First-principles data

At the optB88-vdW//rev-vdW-DF2 level, HCOOH* → HCOO* + H* on Mo(321) (remark: the same calculation in rev-vdW-DF2 missed its lab check) shows an activation barrier from the adsorbed reactant of 0.69 eV and an energy of the transition state relative to the gas-phase reactant of -1.07 eV.

According to RPBE//rev-vdW-DF2, the reaction Ru(tmm)(CO)3* → Ru(tmm)(CO)2* + CO* on Ru(0001) precovered with 1.9 tmm per nm² (1.59 nm² cell, tmm: trimethylenemethane) has an activation barrier from the adsorbed reactant of 0.03 eV and an energy of the transition state relative to the gas-phase reactant of -0.12 eV.